[r2SCAN] CoNi2Ge4 in R-3m, cell parameters taken from PdNi2Ge4: calculated bandgap = 0.00 eV
[TPSSh] carbon dioxide in Pnma, at p = 1 GPa: calculated bandgap = 8.09 eV
[r2SCAN+rVV10] Cs3RbO2 in P-4m2: formation energy = -1.13 eV per atom
[PBEsol+DMFT] CaRhCoP2 in I-4m2, at p = 4 GPa: highest long-lived on-site d-electron moment in the paramagnetic (PM) phase = 0.410 Bohr magnetons, largest instantaneous d-shell moment m_inst = 1.410 Bohr magnetons, quasiparticle mass enhancement = 1.530
[PET-OMat-S (machine-learned potential)] Pt3Ge in P63/mmc: formation energy = -0.14 eV per atom
[PBEsol] Ga2Te3 in P61: m_h* (harmonic average over directions) = 0.272 m0; vs observed: Ga2Te3 (α, cubic, F-43m): hole mass = 0.23 m_e
[HSE06] ScNi4Zn in F-43m, (001) in-plane biaxial strain of +0.75%: volume = 12.7 Å^3/atom
[MACE-MPA-0 (machine-learned potential)] Zr6Zn7 in R-3m: second-order elastic constant C44 = 44.21 GPa, polycrystalline Poisson's ratio ν (Hill average) = 0.303, aggregate compressional wave velocity V_P = 4.529 km s⁻¹, polycrystalline transverse sound velocity = 2.407 km s⁻¹, θ_D^el = 306.0 K